[r²SCAN+rVV10] Tl4UPu3S8 in R-3m: magnetic moment = 1.12 μ_B/atom
[r2SCAN] Sc3MgAl in Cmcm: average Bader charge of Sc = 0.97 e, average Bader charge of Mg = 0.53 e, average Bader charge of Al = -3.08 e
[r2SCAN] KHg in P-1: mean K Bader volume = 26.3 Å3, mean Hg Bader volume = 48.5 Å3
[r²SCAN+rVV10] ZnSnBr4 in C2/c: average Bader charge of Zn = 1.02 e, average Bader charge of Sn = 1.20 e, average Bader charge of Br = -0.56 e
[r2SCAN] CaMgSc4O8 in R3m: K/G = 2.15, longitudinal sound velocity vL = 8.27 km/s, sound velocity vT (shear mode) = 4.43 km/s, Debye-averaged speed of sound = 4.95 km/s, Debye temperature TD = 634 K, minimal lattice thermal conductivity (k_min) = 1.8 W m-1 K-1
[r2SCAN] Zr2FeCo in P4/mmm: reflectance dip wavelength = 430 nm, reflectance at the dip minimum = 47 %
[r2SCAN] Hf2Zr3In in Pmc21: dNN(Zr–Zr) = 3.03 Å, first-neighbor distance r(Hf–In) = 3.10 Å, first-neighbor distance r(Hf–Zr) = 3.10 Å
[r²SCAN+rVV10] ZnNiTe in R3m: occupation n_3d per Zn atom = 10, centroid of the occupied Zn 3d PDOS (EF = 0) = -7.31 eV, occupation n_3d per Ni atom = 9.0, centroid of the occupied Ni 3d PDOS (EF = 0) = -1.84 eV, occupation n_5s per Te atom = 1.9, centroid of the occupied Te 5s PDOS (EF = 0) = -11.45 eV